Calculated properties

cubic La2O3 (Ia-3), N_{O}, growth conditions chosen to minimise the dopant's formation energy, chemical potentials of -1.03 eV (N) and -4.79 eV (O) referenced to the elements; r2SCAN with HSE06 band edges (remark: not checked against measurements); formation energy in the +4 charge state with the Fermi level at the valence band maximum -4.53 eV; formation energy in the +2 charge state with the Fermi level at the valence band maximum -1.62 eV; formation energy in the +1 charge state with the Fermi level at the valence band maximum 0.42 eV; formation energy in the 0 charge state with the Fermi level at the valence band maximum 1.80 eV; formation energy in the -1 charge state with the Fermi level at the valence band maximum 4.00 eV; E_form (EF at midgap) 1.54 eV
ceria (CeO2), Ba_{Ce}, growth conditions chosen to minimise the dopant's formation energy, chemical potentials of -4.87 eV (Ba) and -8.97 eV (Ce) referenced to the elements; r2SCAN with HSE06 band edges (remark: not checked against measurements); formation energy in the +1 charge state with the Fermi level at the valence band maximum 2.84 eV
zinc-blende ZnS (F-43m), interstitial Ni, in the growth that favours it most, with chemical potentials relative to the elements of 0 eV for Ni; r2SCAN with HSE06 band edges (remark: a lower state may be missing; the defect may not keep this charge in a larger cell; an unsure finite-size correction; not checked against measurements); formation energy in the +3 charge state with the Fermi level at the valence band maximum 0.83 eV
ordered Ga0.5Al0.5Sb (P-4m2), Re_{Al}, ordered alloy, at the chemical-potential limit that minimizes the defect formation energy, μ_Re = -0.21 eV and μ_Al = -0.48 eV referenced to the elements; r2SCAN+rVV10 with HSE06 band edges (remark: the defect may not keep this charge in a larger cell; not checked against measurements); formation energy in the +2 charge state with the Fermi level at the valence band maximum 3.26 eV
ordered Mg0.5Zn0.5Se (P-4m2), Ti_{i}, alloy with ordered site occupancies, growth conditions best suited to forming the defect, μ_Ti − μ_Ti(elemental) = -1.02 eV; r2SCAN+rVV10 with HSE06 band edges (remark: a lower state may be missing; not checked against measurements); formation energy in the +2 charge state with the Fermi level at the valence band maximum -0.97 eV; formation energy in the +1 charge state with the Fermi level at the valence band maximum 0.72 eV; E_form (EF at midgap) 1.97 eV
Ge4SeS3 (P-1), Au on Ge's site, an ordered alloy, on the 2i site with 2 S + 1 Se neighbours at a mean 2.48 Å, in the growth that favours it most, with chemical potentials relative to the elements of 0 eV for Au and 0 eV for Ge; r2SCAN+rVV10 with HSE06 band edges + a polaron self-interaction correction (remark: not checked against measurements); formation energy in the 0 charge state with the Fermi level at the valence band maximum 1.32 eV
Si2CN4 (Aea2), K on Si's site, with chemical potentials relative to the elements of -1.52 eV for K and -2.98 eV for Si; r2SCAN with HSE06 band edges (remark: the host itself is unstable; the chemical potentials are unsure; not converged with the cell's size; not checked against measurements); formation energy in the +2 charge state with the Fermi level at the valence band maximum 4.09 eV; formation energy in the +1 charge state with the Fermi level at the valence band maximum 4.96 eV; formation energy in the 0 charge state with the Fermi level at the valence band maximum 6.84 eV; formation energy in the -1 charge state with the Fermi level at the valence band maximum 8.38 eV; formation energy in the -2 charge state with the Fermi level at the valence band maximum 10.49 eV
HfZrO4 (Cmmm), interstitial Mn, with the pure elements as reservoirs; HSE06 (remark: a lower state may be missing; a hybrid suits this metal reservoir poorly; not checked against measurements); formation energy in the 0 charge state with the Fermi level at the valence band maximum 3.53 eV; formation energy in the -3 charge state with the Fermi level at the valence band maximum 18.73 eV
HfSiO4 (I4_1/amd), Cu_{i}, dopant-favourable growth limit, μ_Cu − μ_Cu(elemental) = 0 eV; r2SCAN with HSE06 band edges (remark: a lower state may be missing; an unsure finite-size correction; not checked against measurements); formation energy in the +3 charge state with the Fermi level at the valence band maximum -2.49 eV
α-CaF2, Au_{Ca}, chemical potentials referenced to the elemental phases; HSE06 (remark: not checked against measurements); formation energy in the -1 charge state with the Fermi level at the valence band maximum 14.72 eV; formation energy in the -3 charge state with the Fermi level at the valence band maximum 29.01 eV
cubic BAs (F-43m), Rh_{B}, growth conditions chosen to minimise the dopant's formation energy, chemical potentials of -1.96 eV (Rh) and -0.24 eV (B) referenced to the elements; r2SCAN with HSE06 band edges (remark: not checked against measurements); formation energy in the +2 charge state with the Fermi level at the valence band maximum 3.31 eV; formation energy in the 0 charge state with the Fermi level at the valence band maximum 4.14 eV; formation energy in the -1 charge state with the Fermi level at the valence band maximum 5.67 eV; formation energy in the -2 charge state with the Fermi level at the valence band maximum 8.00 eV; E_form (EF at midgap) 4.14 eV
rhombohedral BaTiO3 (R3m), Na on Ti's site, in the growth that favours it most, with chemical potentials relative to the elements of -1.9 eV for Na and -8.9 eV for Ti; r2SCAN with HSE06 band edges (remark: not checked against measurements); formation energy in the 0 charge state with the Fermi level at the valence band maximum 3.92 eV; formation energy in the -1 charge state with the Fermi level at the valence band maximum 4.18 eV; formation energy in the -3 charge state with the Fermi level at the valence band maximum 5.88 eV; E_form (EF at midgap) -0.06 eV
monoclinic ZrO2, C_{i}, chemical potentials referenced to the elemental phases; HSE06 (remark: a lower state may be missing; not checked against measurements); formation energy in the -2 charge state with the Fermi level at the valence band maximum 12.81 eV
orthorhombic perovskite PbZrO3 (Pbam), Mo_{Zr}, chemical potentials referenced to the elemental phases; HSE06 (remark: a hybrid suits this metal reservoir poorly; not checked against measurements); formation energy in the -3 charge state with the Fermi level at the valence band maximum 15.42 eV
ordered AlSb0.5As0.5 (P-4m2), Ru_{Al}, ordered alloy, at the chemical-potential limit that minimizes the defect formation energy, μ_Ru = -1.3 eV and μ_Al = -0.48 eV referenced to the elements; r2SCAN+rVV10 with HSE06 band edges (remark: not checked against measurements); formation energy in the +1 charge state with the Fermi level at the valence band maximum 2.76 eV; formation energy in the 0 charge state with the Fermi level at the valence band maximum 3.31 eV; formation energy in the -1 charge state with the Fermi level at the valence band maximum 4.47 eV; formation energy in the -2 charge state with the Fermi level at the valence band maximum 6.38 eV; E_form (EF at midgap) 3.31 eV
InAl3As4 (P-43m), Hf on In's site, an ordered alloy, in the growth that favours it most, with chemical potentials relative to the elements of -1.52 eV for Hf and 0 eV for In; r2SCAN with HSE06 band edges (remark: not checked against measurements); formation energy in the +1 charge state with the Fermi level at the valence band maximum 0.79 eV; formation energy in the -1 charge state with the Fermi level at the valence band maximum 4.91 eV; formation energy in the -2 charge state with the Fermi level at the valence band maximum 7.26 eV; E_form (EF at midgap) 1.86 eV
ordered In0.5Al0.5P (P-4m2), Mn_{In}, growth conditions chosen to minimise the dopant's formation energy, chemical potentials of -0.71 eV (Mn) and -0.25 eV (In) referenced to the elements; r2SCAN with HSE06 band edges (remark: the defect may not keep this charge in a larger cell; not checked against measurements); formation energy in the +2 charge state with the Fermi level at the valence band maximum 1.33 eV; formation energy in the -2 charge state with the Fermi level at the valence band maximum 4.56 eV
cubic BP, Au_{i}, dopant-favourable growth limit, μ_Au − μ_Au(elemental) = 0 eV; r2SCAN with HSE06 band edges (remark: a lower state may be missing; not converged with the cell's size; not checked against measurements); formation energy in the -1 charge state with the Fermi level at the valence band maximum 11.00 eV
rhombohedral Bi2Se3 (R-3m), Cl on Se's site, on the 6c site with 3 Bi neighbours at a mean 2.85 Å, in the growth that favours it most, with chemical potentials relative to the elements of -1.72 eV for Cl and -0.73 eV for Se; r2SCAN+rVV10 with HSE06 band edges + a hydrogenic model with r2SCAN's band mass (remark: not checked against measurements); formation energy in the 0 charge state with the Fermi level at the valence band maximum 0.41 eV
B-Nb2O5 (C2/c), In on Nb's site, in the growth that favours it most, with chemical potentials relative to the elements of -3.31 eV for In and -7.36 eV for Nb; r2SCAN with HSE06 band edges (remark: not checked against measurements); formation energy in the 0 charge state with the Fermi level at the valence band maximum 3.53 eV
cristobalite-like GeSe2 (I-42d), Pt_{i}, dopant-favourable growth limit, μ_Pt − μ_Pt(elemental) = -1.09 eV; r2SCAN+rVV10 with HSE06 band edges (remark: a lower state may be missing; not checked against measurements); formation energy in the -4 charge state with the Fermi level at the valence band maximum 10.30 eV; E_form (EF at midgap) 1.89 eV
cubic Sc2O3, Ta_{i}, dopant-favourable growth limit, μ_Ta − μ_Ta(elemental) = 0 eV; r2SCAN with HSE06 band edges (remark: a lower state may be missing; an unsure finite-size correction; not checked against measurements); formation energy in the +5 charge state with the Fermi level at the valence band maximum -11.09 eV; formation energy in the +4 charge state with the Fermi level at the valence band maximum -8.55 eV; formation energy in the +3 charge state with the Fermi level at the valence band maximum -5.37 eV; E_form (EF at midgap) 2.83 eV
2H-MoSe2 (P6_3/mmc), Ag_{Mo}, growth conditions chosen to minimise the dopant's formation energy, chemical potentials of -0.16 eV (Ag) and -2.17 eV (Mo) referenced to the elements; r2SCAN+rVV10 with HSE06 band edges (remark: not converged with the cell's size; not checked against measurements); formation energy in the +1 charge state with the Fermi level at the valence band maximum 3.35 eV
MgAl2O4 spinel (Fd-3m), Ir_{Mg}, chemical potentials referenced to the elemental phases; HSE06 (remark: a hybrid suits this metal reservoir poorly; not checked against measurements); formation energy in the -2 charge state with the Fermi level at the valence band maximum 19.70 eV; formation energy in the -3 charge state with the Fermi level at the valence band maximum 26.13 eV